| crystal | space group | functional | remark | electron band mass [m_0] |
|---|---|---|---|---|
| AlPN₂ | R3m | TPSS | doubtful | 0.50 |